DFT results

Formula, Space group, Method, Remark, Alloy formation enthalpy from the Pca21 parent compounds AuAsS and AuAsSe [meV per atom]
Au2As2SeS, Pc, LDA, doubtful: it includes the strain energy of another functional's geometry, 2.791